First-principles data

## Ac3NbO7 (021) surface (Cmm2, #35)
r²SCAN results
E_surf: 0.8 J m-2

## LuHfHO3 (R3m), (01-12) surface
r²SCAN results
E_surf: 0.9 J m-2

## Ga2Al4S9 (Cmc21, #36)
r²SCAN results
compression modulus: 20 GPa

## NiTaO4 (I41md, #109)
r2SCAN+U results
remark: without scattering by spins
κ_L along a at 300 K (BTE, r2SCAN+U): 7.71 W/mK
r2SCAN+U phonon thermal conductivity in the b direction at 300 K from the Boltzmann transport equation: 7.71 W/mK
κ_ph ∥ c (300 K, BTE, r2SCAN with Hubbard U): 10.03 W/mK
r2SCAN+U Boltzmann-transport lattice thermal conductivity κ_l along the highest-κ direction at 300 K: 10.03 W/mK
κ_l,avg (300 K, isotopically pure, BTE, r²SCAN+U): 8.51 W/mK

## ScCoGa2Al11 (P4mm, #99)
PBEsol results
volume per atom: 16 Å^3/atom

## NdYIn2O6 (P31m, #157), gap: G0W0
the Bethe-Salpeter equation (on r2SCAN's bands) results
BSE binding energy of the lowest singlet exciton: 0.330 eV
splitting between the lowest singlet and the lowest bright exciton: 0.000 meV
splitting between the lowest singlet and the first non-dark singlet: 0.000 meV
total oscillator strength of the lowest bright exciton: 0.28 per nm³
f_osc (first bright exciton, optimal polarization): 0.4 per nm³
exciton singlet–triplet splitting: 31.1 meV

## PtTe5 (P-3m1, #164)
r2SCAN+D4 results
magnetic moment: 0.0 μB per atom

## TiN3 (P4/mmm)
r²SCAN results
calculated density: 3.34 g cm⁻³
E_compound − E_competing phases: 246 meV per atom
cohesive energy of the solid: 5.52 eV atom⁻¹
DOS at the Fermi level: 0.38 per eV per atom

## TiVC2 (102) surface (Pmmn, #59)
r²SCAN results
WF: 4.1 eV

## Hf8O15 (Imm2, #44)
an independent-particle absorption spectrum (r2SCAN, shifted to G0W0's gap) results
computed energy of the absorption threshold above the fundamental gap: 0.04 eV
Δn at 230 nm: 1.285
real part of the complex refractive index at 230 nm: 3.07

## KYHf2N4 (R-3m, #166), temperature: 300
HSE06 results
lattice thermal conductivity along the most conductive direction at 300 K from the Boltzmann transport equation with HSE06: 19.32 W/mK
mean lattice contribution to the thermal conductivity at 300 K with all elements monoisotopic (Boltzmann equation, HSE06): 14.57 W/mK
relative weight of the four-phonon channel in the scattering of phonons that carry heat, from HSE06-based Boltzmann transport at 300 K: 8.3 %
thermal-conductivity-weighted median phonon mean free path at 300 K from HSE06 BTE calculations: 25.5 nm
κ_ph(300 K) along a from HSE06 Boltzmann transport calculations: 19.32 W/mK
phononic thermal conductivity κ_ph parallel to the crystallographic b axis at 300 K from the BTE at the HSE06 level: 19.32 W/mK

## Lu2WO6 (013) surface (P2/c, #13)
r²SCAN results
remark: may be polar
E_surf: 1.2 J m-2

## boron bismuthide (F-43m, #216)
r2SCAN+rVV10 results
computed direct gap E_g^dir: 0.47 eV

## Tb3O4F (C2/m)
HSE06 results
remark: 4f levels left out
computed direct gap E_g^dir: 5.76 eV

## DyScS3 (Pnma, #62)
r2SCANh, of the electrons alone, at long wavelengths results
linear birefringence: 0.073
refraction index: 2.606

## MgSb2 (I4122), temperature: 900, bands: hse06, carriers: electrons, doping: 19
perturbation theory (r2SCAN) results
ε_∞ used in AMSET: 13.8